Computed values

Within PBEsol, rhombohedral AuPt in R-3m is found to have a C13 of 179.2 GPa, a C33 of 314.9 GPa, a C44 of 36.71 GPa, a νH of 0.388, a polycrystalline longitudinal sound velocity of 3.861 km s⁻¹ and a transverse elastic wave velocity in the polycrystal of 1.650 km s⁻¹. tetragonal Zr2MgGe in P4/mmm was studied in HSE06, where its C13 equals 80.11 GPa, its C33 equals 127.5 GPa, its C44 equals 85.10 GPa, its νH equals 0.287, its polycrystalline longitudinal sound velocity equals 5.248 km s⁻¹ and its transverse elastic wave velocity in the polycrystal equals 2.867 km s⁻¹. Within rVV10, LaCl2I in R-3m is found to have a C13 of 13.83 GPa, a C33 of 29.63 GPa, a C44 of 10.82 GPa and a νH of 0.392. trigonal Na2CaS2 in P-3m1 was studied in rev-vdW-DF2, where its C13 equals 25.37 GPa, its C33 equals 61.46 GPa, its C44 equals 28.24 GPa, its νH equals 0.253, its polycrystalline longitudinal sound velocity equals 5.737 km s⁻¹ and its transverse elastic wave velocity in the polycrystal equals 3.300 km s⁻¹. rhombohedral ordered Ba3Mg0.5Zn0.5Se4 in R32 was studied in SG4, where its C13 equals 18.88 GPa, its C33 equals 68.49 GPa, its C44 equals 15.98 GPa, its νH equals 0.270, its polycrystalline longitudinal sound velocity equals 3.592 km s⁻¹ and its transverse elastic wave velocity in the polycrystal equals 2.016 km s⁻¹. hexagonal SnTaSe2 in P-6m2 was studied in PBEsol, where its C13 equals 25.95 GPa, its C33 equals 168.1 GPa, its C44 equals 5.37 GPa and its νH equals 0.347. rhombohedral ordered Sc0.5In0.5N in R3m was studied in vdW-DF-cx, where its C13 equals 84.34 GPa, its C33 equals 213.3 GPa, its C44 equals 31.32 GPa, its νH equals 0.359, its polycrystalline longitudinal sound velocity equals 6.066 km s⁻¹ and its transverse elastic wave velocity in the polycrystal equals 2.848 km s⁻¹. Within GAM, CdAlPSe in R3m is found to have a C13 of 31.00 GPa, a C33 of 123.0 GPa, a C44 of 25.63 GPa, a νH of 0.275, a polycrystalline longitudinal sound velocity of 4.842 km s⁻¹ and a transverse elastic wave velocity in the polycrystal of 2.698 km s⁻¹.